crystal, space group, system, method, remark, result, observed
Zn3S2Se, P3m1, -4.5% (0001) biaxial strain, PBE+D3(BJ), -, mean atomic volume 19.7 Å³ per atom, -
Ni2P, Pnma, -, vdW-DF-C09, doubtful: it includes the strain energy of another functional's geometry, E_form -0.50 eV/atom, Ni2P (P-62m): formation enthalpy = -44 kcal/mol (298 K)
ZrSrN2, R-3m, -, rev-vdW-DF2, -, arithmetic mean of the Voigt and Reuss shear moduli 112.6 GPa; isotropic Young's modulus in the Voigt–Reuss–Hill (VRH) scheme 271.5 GPa; elastic constant C11 309.9 GPa; elastic constant C12 77.97 GPa; elastic constant C13 68.81 GPa, -
Zn3Cd3SSe5, P3m1, -, PBEsol, -, E_form -0.59 eV/atom, -
Na7Pt4Sb, R3, -, PBEsol, doubtful, mean atomic volume 25.7 Å³ per atom, -
In2NSb, P-4m2, -, LDA, -, elastic constant C11 41.45 GPa; elastic constant C12 108.0 GPa; elastic constant C13 71.97 GPa; elastic constant C33 76.48 GPa; elastic constant C44 15.31 GPa, -
ordered HfSn0.5Si0.25Ge0.25O4, Pmmm, "ε_[010] = -1%, uniaxial", PBE, -, harmonic average of the effective mass of holes over crystal directions 1.739 m0; elastic strain energy 1.256 meV atom⁻¹; σ_uniaxial (tensile > 0) -3.224 GPa, -
Al2WB2, Imm2, -, PBEsol, -, E_form 0.12 eV/atom, -
ordered In0.5Ga0.5AlO3, Cm, "ε_[100] = +1%, uniaxial", PBE, -, me* 0.30 m0, -
SnGe2, P-6m2, -, AM05, -, mean atomic volume 27.0 Å³ per atom, -
NiHfGe, F-43m, +2% (001) biaxial strain, PBEsol, -, lowest optical-branch frequency at the BZ center (negative for an imaginary mode) 182.3 cm^-1, -
Ga5NSb4, Imm2, -, MACE-MPA-0 (machine-learned potential), -, E_form -0.06 eV/atom, -
NbV4C5, I4/mmm, -, LDA, -, average DOS within approximately ±0.2 eV of the Fermi level 0.562 states/eV per atom, -
wurtzite AlAs, P6_3mc, "(0001)-plane biaxial strain: +3%, cell clamped out of plane", LDA, doubtful, static dielectric constant ε0 12.1, unstrained AlAs (F-43m): static permittivity = 10.06 (300 K)
BiNbTe4, P21/m, at 3 GPa, rev-vdW-DF2, -, average DOS within approximately ±0.4 eV of the Fermi level 0.607 states/eV per atom, -
K5PH2, P4/mmm, -, PBE+D3(BJ), -, crystal density 1.570 g/cm³; nearest-neighbor distance averaged over all atoms 2.750 Å; a-axis lattice constant 5.264 Å; lattice constant c 8.719 Å; average of the 2 shortest interatomic distances from the K site 2.668 Å, -
defect chalcopyrite ZnGa2Se4, I-4, +2% biaxial strain in the (001) plane, HSE06@PBE, -, calculated electronic band gap 2.11 eV, "unstrained ZnGa2Se4 (defect chalcopyrite, I-4): band gap = 2.2 eV (298 K, approximate)"
Ge7C, P3m1, -, SevenNet-0 (machine-learned potential), doubtful: it relaxed to a cell whose proportions differ from the given one's by over 8%, elastic constant C44 21.85 GPa, -
SnSi6C7, R3m, "ε_[0001] = -0.75%, uniaxial", PET-MAD-S 1.6+D3(BJ) (machine-learned potential), -, mean atomic volume 11.0 Å³ per atom, -
Nb5N6, P6_3/mcm, -1% (10-10) biaxial strain, PBE, -, elastic strain energy 4.026 meV atom⁻¹; mean in-plane stress (negative in compression) -5.610 GPa, -
ordered Ta0.5Nb0.5C, R-3m, "ε_[11-20] = +3%, uniaxial", PBE, -, mean atomic volume 11.3 Å³ per atom, -
β-Li2TiO3, C2/c, +1% biaxial strain in the (100) plane, PBEsol, -, harmonic average of the effective mass of holes over crystal directions 1.194 m0, -
WMoSe4, -, "sheet, +1.5% biaxial strain in its plane", LDA, -, ionization potential 5.54 eV, -
PbLaGe, P-6m2, -, WC, -, average DOS within approximately ±0.2 eV of the Fermi level 0.619 states/eV per atom; average Fermi velocity 5.252 10⁵ m/s, -